DFT results

[r2SCAN on HSE06 geometries] alpha-quartz silica (space group #154), nearest-neighbor Ga(Si)–B(Si) pair, charge -1, spin 1/2, about C1 symmetry, nucleus: Si with 4 O at 1.60 to 1.63 Å, 3.17 Å from the atom with the most spin: atomic spin population (Voronoi partitioning) = -0.001 electrons